{"compound": "ScSbO4", "space_group": "P21/c, #14", "system": "(001) surface, thickness t = 5.3 Å", "method": "DFT (r2SCAN)", "γ_surf [J/m^2]": 1.47}
{"compound": "La2CuSn6", "space_group": "Amm2, #38", "method": "DFT (PBEsol)", "polycrystalline shear modulus in the Voigt-Reuss-Hill approximation [GPa]": 42.20, "E_Hill [GPa]": 104.4, "isotropic Poisson ratio (VRH)": 0.237, "polycrystalline P-wave velocity [km s⁻¹]": 4.050, "polycrystalline transverse sound velocity [km s⁻¹]": 2.379, "θ_D from elastic constants [K]": 264.8}